Computed values

At the r2SCAN meta-GGA level, the (001) facet of Y₂Ni₃RhGa₄ (P4̄m2, no. 115) (Ni-terminated, with 2 Ga beneath and, on the other side, Y-terminated, with Ga beneath) shows a mean surface energy of 1.75 J/m² and a mean tensile surface stress averaged over directions of 0.6 N/m.

At the r2SCAN meta-GGA level, the (110) facet of Ba₄Ir₃O₁₀ (P2₁/c, no. 14) (Ir-terminated, with Ba beneath and, on the other side, Ba-terminated, with O, Ba and O beneath) shows a mean surface energy of 0.91 J/m² and a mean tensile surface stress averaged over directions of 0.8 N/m.

According to r²SCAN+rVV10, the (112) facet of Ba₄Bi₂O (I4mm, no. 107) (terminated by half a plane of O, with Bi beneath) has a mean surface energy of 0.63 J/m² and a mean tensile surface stress averaged over directions of 0.0 N/m.

At the r²SCAN+rVV10 level, the (11-20) surface of BaSrAs2 (P-62m) (ending in 2 Ba over Ba and, on the other side, ending in Sr over 2 Sr) shows a mean surface energy of 0.72 J/m², a filled surface states above valence top of 0.14 eV and a mean tensile surface stress averaged over directions of 0.4 N/m.

At the r2SCAN meta-GGA level, the (111) facet of Gd₂V₂O₇ (Fd3̄m, no. 227) (terminated by 3 O, with GdV₃ beneath and, on the other side, terminated by 3 O, with O beneath) shows a mean surface energy of 0.83 J/m² and a mean tensile surface stress averaged over directions of 2.0 N/m.

According to r2SCAN meta-GGA, the (100) surface of YZn12 (I4/mmm) (ending in Zn over Zn and 4 Zn and, on the other side, ending in YZn4 over Zn) has a mean surface energy of 1.16 J/m² and a mean tensile surface stress averaged over directions of 2.0 N/m.

According to r2SCAN meta-GGA, the (001) facet of Ba₂GaSn₃ (Cm, no. 8) (Sn-terminated, with Ba beneath) has a mean surface energy of 0.43 J/m² and a mean tensile surface stress averaged over directions of 0.9 N/m.

According to r2SCAN meta-GGA, the (0001) facet of Mn₂Ge (P6̄2m, no. 189) (Mn₃Ge₂-terminated, with Mn₃Ge beneath and, on the other side, Mn₃Ge-terminated, with Mn₃Ge₂ beneath) has a mean surface energy of 1.47 J/m² and a mean tensile surface stress averaged over directions of 0.0 N/m.